DFT results

a bilayer of BiTeI (Te-Bi-I from the bottom) on BiTeI (I-Bi-Te from the bottom) midway between AcB CaB and AcB AbC stacking, sites lettered from the bottom, anions in capitals by HSE06-D3(BJ) on r²SCAN+rVV10 geometries (remark: not checked against measurements; sensitive to the layer spacing, which this method didn't relax) -> energy relative to AcB CaB stacking 45.47 meV per unit cell